Computed values

orthorhombic MgAl₂Se₄ (Ama2) | GGA-PBEsol | directionally averaged hole effective mass (harmonic mean) 0.782 mₑ | E − E(I4̄ ordering) 36.45 meV per atom
tetragonal MoRu₈ (I4/mmm) | GGA-PBEsol | heat of formation 0.10 eV per atom
triclinic ZnSc₃AsTe₄ (P1) | r²SCAN | calculated energy band gap 1.81 eV
monoclinic RhFeP₂ (P2₁/m) | PET-OMat-S (machine-learned potential) | volume 12.6 A^3/atom
scheelite-type ScVO4 (I41/a), -1% biaxial strain in the (001) plane | SevenNet-l3i5 (machine-learned potential) | strain energy E_s 2.124 meV per atom | mean in-plane normal stress in the tension-positive convention -3.184 GPa
C14H6Br2O2 (P-1), at 8 GPa | MGGAC (remark: doubtful) | directionally averaged hole effective mass (harmonic mean) 3.949 mₑ
tetragonal IrRh₆In (P4/mmm) | HSE06 | C44 157.9 GPa | Poisson's ratio from the Hill-averaged bulk and shear moduli 0.272 | v_L (polycrystal) 5.769 km/s | polycrystalline shear wave velocity 3.228 km/s | Debye temperature from elastic constants 441.4 K
orthorhombic Ga₂CrTeO₈ (Cmmm), under biaxial strain of +1.2% in the (001) plane | r²SCAN | magnetic moment per atom 0.17 Bohr magnetons per atom